First-principles data

Calculations on the (010) surface of Tl5Cl3Br2 (C2/m) (6.6 Å film) with HSE06 yield an ionisation energy of 6.08 eV.
With HSE06, we obtain for the (100) facet of ordered PbSe0.4Te0.6 (#71) (4.4 Å thick film) (remark: doubtful: the cells may differ in a second way, such as a distortion that only some of them made, so their differences needn't come from the stated change) an ionisation energy of 4.83 eV.
Calculations on the (110) facet of CdCa2As2 (#36) (12.4 Å thick film) with HSE06 yield an ionisation energy of 3.55 eV.
Calculations on a thin film exposing the (001) face of MgNaRbO2 (around 9 Å in thickness, indices relative to the ordered structure's axes) with PBEsol yield an ionisation energy of 3.51 eV.
Calculations on the (11-20) facet of ordered Cd0.8Zn0.2S (#160) (4.0 Å thick film) with HSE06 yield an ionisation energy of 6.64 eV.
Calculations on the (010) facet of Sr2SiO4 (#11) (14.2 Å thick film) with HSE06 yield an ionisation energy of 6.56 eV.
With rev-vdW-DF2, we obtain for a nanosheet of Sn3S2Se4 (#12) (thickness of 2 layers) an ionisation energy of 6.22 eV.
Calculations on a nanosheet of HgSnSe2 (#160) (1-layer) with rVV10 (remark: doubtful) yield an ionisation energy of 5.09 eV.
With PBEsol, we obtain for the (100) surface of Pb3SSeTe (C2/m) (13.0 Å film) an ionisation energy of 4.42 eV.
Calculations on the (110) surface of SrAsH (P21/m) (12.6 Å film) with r²SCAN yield an ionisation energy of 3.76 eV.
Calculations on the (110) facet of ordered Si0.5Sn0.5 (#58) (9.8 Å slab, dangling bonds saturated with H) with r²SCAN yield an ionisation energy of 4.89 eV.
With r2SCAN+rVV10, we obtain for the (100) facet of NiCuSrF6 (#5) (8.1 Å thick film) an ionisation energy of 6.62 eV.
Calculations on the (001) facet of B-type Y2O3 (14.0 Å thick film) with HISS yield an ionisation energy of 3.58 eV.
With r²SCAN, we obtain for Te substituting for S (site 1 of 3) in a sheet of Pt2S3Se (16.7% Te) (remark: doubtful) an ionisation energy of 5.69 eV.
Calculations on the (010) facet of GaInBP3 (#8) (5.5 Å thick film) with r²SCAN yield an ionisation energy of 5.43 eV.
Calculations on the (010) facet of Sr2GeO4 (#70) (13.0 Å thick film) with PBEsol yield an ionisation energy of 5.32 eV.